| Formula | Symmetry | Theory | Result |
|---|---|---|---|
| ZnSc3N | R-3c, no. 167 | r²SCAN | reflectance at a wavelength of 450 nm 45 %; reflectance at a wavelength of 550 nm 45 %; reflectance at a wavelength of 633 nm 45 %; reflectance at a wavelength of 650 nm 45 % |
| CsRbN2H4 | Pm, no. 6 | r²SCAN+rVV10 | avg. Bader vol. (Cs) 36.2 Å3; avg. Bader vol. (Rb) 28.9 Å3; avg. Bader vol. (N) 21.4 Å3; avg. Bader vol. (H) 4.8 Å3 |
| Sr2In12Ga | P4/nbm | r²SCAN | N(E_F) 0.24 per eV per atom |
| PdNi3Ti2ZrAs4 | Pm, no. 6 | r²SCAN | N_4d(E_F) of Zr in states/(eV·Zr atom) 0.31; N_3d(E_F) of Ti in states/(eV·Ti atom) 0.47; N_3d(E_F) of Ni in states/(eV·Ni atom) 0.19; N_4d(E_F) of Pd in states/(eV·Pd atom) 0.073; N_4s(E_F) of As in states/(eV·As atom) 0.005; N_4p(E_F) of As in states/(eV·As atom) 0.064 |
| K2PaBr2Cl4 | I4/mmm | HSE06 | calculated E_g^dir 3.33 eV |
| Bi2TmO4I | P4/mmm, no. 123 | r²SCAN | splitting of the top two valence bands 0.22 eV |
| TaTi3C2As2 | P3m1, no. 156 | r²SCAN | optical absorption per unit volume of a small spherical particle in water between 400 and 700 nm 13 μm²/μm³; optical absorption per unit volume of a small spherical particle in water between 700 and 1350 nm 5.5 μm²/μm³ |
| Rb2UHfO6 | Fm-3m | r²SCAN shifted to the HSE06 gap+SOC | static refractive index n(0) 2.05; high-frequency relative permittivity 4.20; RI at 589 nm 2.11; constringence 22; direct absorption edge (α = 1 μm⁻¹) 3.50 eV; calculated onset–gap separation (E_onset − E_gap) 0.06 eV |
| Al9FeMg | P6_3/mmc, no. 194 | r²SCAN | enthalpy of formation 0.0 eV per atom |
| antiperovskite SnCa3N | - | r²SCAN | Sn-site μ_spin magnitude (incl. SOC) 0.09 μB; total spin mag. moment incl. SO coupling 0.22 μB per formula unit |
| CsHgScCl6 | P312 | r²SCAN+rVV10 | conduction-band effective mass 1.40 m_e |
| Ce3Pu2O9 | I-4m2 | r²SCAN+U | J_s 0.57 T; spin polarization P at the Fermi energy 100 % |
| Al2PtPd3Y2 | P3m1, no. 156 | r²SCAN | enthalpy of formation -1.1 eV per atom |
| Pd6La2AsP | Pmmn, no. 59 | r²SCAN | arsenic 4s occupation number per atom 1.5; E_F-referenced center of mass of the occupied As 4s partial DOS -12.18 eV; arsenic 4p occupation number per atom 3.7; E_F-referenced center of mass of the occupied As 4p partial DOS -4.07 eV; phosphorus 3p occupation number per atom 3.7; E_F-referenced center of mass of the occupied P 3p partial DOS -4.69 eV |
| AuYCaSe3 | P2_1/m, no. 11 | r²SCAN | bulk elastic modulus 52 GPa |
| Ba2Zn15Ga2 | R-3m | r²SCAN | gallium 4p occupation number per atom 3.3; E_F-referenced center of mass of the occupied Ga 4p partial DOS -3.60 eV |
| Na2FeAsO7C | P2_1/m, no. 11 | HSE06 | largest absolute integrated magnetization in any Fe atomic sphere 4.04 μB |
| β-K2Te2 | P6_3/mmc, no. 194 | r²SCAN+rVV10 | Pugh's ductility index (B/G) 2.04; longitudinal wave velocity 2.70 km s⁻¹; shear wave velocity 1.47 km s⁻¹; average sound velocity 1.64 km s⁻¹; T_D 142 K; minimum lattice thermal conductivity 0.27 W/m·K |
| ZnPtCa4 | C2/c, no. 15 | r²SCAN | enthalpy of formation -0.5 eV per atom |
| KBi(C2O4)2·5H2O | Fdd2, no. 43 | r²SCAN+rVV10 | average volume per atom 10 A^3/atom |
| K3CeP2O8 | P2_1/m, no. 11 | r²SCAN+U | J_s 0.057 T |
| TiS2 | R-3m | r²SCAN+rVV10 | density of states effective mass for electrons 1.9 m_e; 300 K effective density of conduction-band states N_C 6.3e+19 cm⁻³; energy difference between the first and second conduction bands 0.12 eV; effective mass of holes 0.26 m_e; hole DOS mass m_dh 0.76 m_e; effective density of states for holes at T = 300 K 1.7e+19 cm⁻³ |
| Ir2La3Ge4 | C2/m, no. 12 | r²SCAN | germanium 4s occupation number per atom 1.4; E_F-referenced center of mass of the occupied Ge 4s partial DOS -8.82 eV; germanium 4p occupation number per atom 2.7; E_F-referenced center of mass of the occupied Ge 4p partial DOS -2.99 eV |
| Pd3CaSr2Sb4 | P-4m2, no. 115 | HSE06 | calculated E_g^SOC 0.00 eV |
| HgSrSiS4 | Ama2, no. 40 | r²SCAN+rVV10 | calculated E_g^dir (with SOC) 2.63 eV |
| RhPTe | P21/c | r²SCAN+SOC | SOC-corrected r2SCAN band gap 0.14 eV |
| BaVS2O8 | R-3, no. 148 | r²SCAN+U | energy above hull (E_hull) 44 meV per atom; density 4.06 g/cc |
| Al3AgCa3Si2 | P-62m, no. 189 | r²SCAN | reflectance at a wavelength of 450 nm 55 %; reflectance at a wavelength of 550 nm 60 %; reflectance at a wavelength of 633 nm 57 %; reflectance at a wavelength of 650 nm 55 % |
| C10H17N3O5S | P2_1, no. 4 | r²SCAN+rVV10 shifted to the HSE06 gap | refractive index for 589 nm light polarised at an angle of 43° to the a-axis 1.80; refractive index along the b axis at 589 nm 1.89; refractive index at 589 nm at 35° to the c axis 2.16 |
| SrLa2TiN4 | Cmcm | r²SCAN | La quadrupolar coupling constant C_Q (absolute value) 16.7 MHz; highest La NQR frequency 3.58 MHz; V_zz(Ti) 3.16 ×10²¹ V/m²; Ti quadrupolar asymmetry parameter η_Q 0.15; Ti quadrupolar coupling constant C_Q (absolute value) 18.9 MHz; highest Ti NQR frequency 4.04 MHz |
| GaCo6Ti5 | Immm, no. 71 | r²SCAN | second-order elastic constant C11 302 GPa; second-order elastic constant C12 107 GPa; second-order elastic constant C13 94.1 GPa; second-order elastic constant C22 272 GPa; second-order elastic constant C23 113 GPa; second-order elastic constant C33 298 GPa |
| C10H17NO | P-1 | r²SCAN+rVV10 | average net Bader charge per C atom 0.06 e; average net Bader charge per H atom 0.05 e; average net Bader charge per O atom -0.80 e; average net Bader charge per N atom -0.71 e |